DFT results

- intermetallic W2Mn3Co (R-3m): SevenNet-0 (machine-learned potential) formation energy -0.2 eV atom⁻¹